## Bi1 Ge2 Sb3 Te8 (Pm), free-standing 2D crystal, 2 ML
optB88-vdW results
remark: doubtful
work function: 5.28 eV